Calculations on NbTiGe in I4/mmm with MS-PBEl yield a calculated electronic band gap of 0.00 eV. With HSE, we obtain for the hafnium platinum boride HfPt3B in Pm-3m, cubic (remark: without LO-TO splitting) a top zone-centre optical mode of 493 cm⁻¹. Calculations on SrCaMnSeO6 in I-4, tetragonal with PET-OMat-S (machine-learned potential) (remark: not the ground state) yield a highest zone-center phonon frequency of the computed cell of 545.5 cm⁻¹. With r²SCAN, we obtain for the titanium vanadium carbide TiVC2 in P3m1, trigonal (on the lattice of TiSiC2) a calculated electronic band gap of 0.00 eV. Calculations on B19 TiPt in Pmma with DFT-LDA yield an average DOS within approximately ±0.2 eV of the Fermi level of 1.006 states/eV per atom and a Fermi velocity averaged over the Fermi surface of 3.439 10⁵ m/s. With DD-PBE0, we obtain for AlBr2I in P-1, triclinic (at 2 GPa) a calculated lowest direct bandgap of 5.114 eV. With DD-PBE0+SOC, we obtain for ordered GaSe0.5S0.5 in C2/m, monoclinic a calculated electronic band gap of 2.25 eV. With r²SCAN+SOC, we obtain for the cesium yttrium tin chloride CsYSnCl6 in P312, trigonal (-2.25% biaxial strain in the (0001) plane, other dimensions held) a strain-induced change in total energy of 5.276 meV/atom and a mean biaxial stress (tension positive) of -1.037 GPa. Calculations on the bismuth selenide BiSe2 in Ibam, orthorhombic with r²SCAN (remark: without LO-TO splitting) yield a top zone-centre optical mode of 158 cm⁻¹. With r²SCAN, we obtain for InAlO3 in R3m a lowest zone-centre optic mode frequency (negative when imaginary) of 188.7 cm⁻¹, a Tr(κL)/3 at 300 K of 30.16 W/m-K, a κL (⊥ c, 300 K) of 32.11 W/m-K, a c-axis lattice thermal conductivity at 300 K of 26.26 W/m-K and a directionally averaged lattice thermal conductivity at 300 K without isotope scattering of 30.22 W/m-K. With EAM (force field), we obtain for ZrPdCu4 intermetallic in F-43m, cubic a bulk modulus B0 of 150 GPa. With HSE, we obtain for the lanthanum yttrium aluminum nitride La2YAlN in P4/mmm, tetragonal (remark: doubtful: it includes the strain energy of another functional's geometry) an E_mix (ref. La3AlN and Y3AlN, both Pm-3m) of 26.25 meV/atom. Calculations on the rubidium potassium sodium bromide RbK2NaBr4 in P2/m, monoclinic (on the lattice of RbK2NaI4) with GGA-PBEsol yield a lowest zone-centre optic mode frequency (negative when imaginary) of -51.57 cm⁻¹, a mean high-frequency relative permittivity of 2.443 and a mean long-wavelength refractive index of 1.563. Calculations on LaCuGa3 intermetallic in Fmm2, orthorhombic with optB88-vdW yield an average DOS within approximately ±0.4 eV of the Fermi level of 0.331 states/eV per atom. Calculations on cubic HgF2 with r²SCAN+D3(BJ) (remark: without LO-TO splitting) yield a top zone-centre optical mode of 249 cm⁻¹. Calculations on PtNiCuAl3 in P3m1 (+2.4% uniaxial strain along [1-100], other dimensions held) with r²SCAN (remark: doubtful) yield a strain-induced change in total energy of 6.094 meV/atom. With r²SCAN, we obtain for Cd3ZnSe2Te2 in Amm2, orthorhombic a hole eff. mass (directional harmonic avg.) of 0.218 mₑ. Calculations on TiIrAl3 intermetallic in P3m1, trigonal with PET-MAD-S 1.6 (machine-learned potential) yield a bulk modulus B0 of 120 GPa. Calculations on tetragonal perovskite PbTiO3 (+1% uniaxial strain along [100]) with evGW0@r²SCAN yield a calculated electronic band gap of 3.98 eV. With GGA-PBEsol, we obtain for Ba4SrAu2S7O in Cm, monoclinic (+1.5% biaxial strain in the (100) plane) a calculated lowest direct bandgap of 0.198 eV. With r²SCAN+rVV10, we obtain for the calcium gold oxide Ca5Au2O8 in I4/mmm, tetragonal a V/N of 12.9 Å^3/atom. With SevenNet-0 (machine-learned potential), we obtain for Zr2CrMnFe2 in C2/m a bulk modulus B0 of 133 GPa. With PET-OMat-S (machine-learned potential), we obtain for AcSeBr in P4/nmm, tetragonal a V/N of 34.7 Å^3/atom. With r²SCAN+D3(BJ), we obtain for ScSeCl in Pmmn a calculated electronic band gap of 1.69 eV.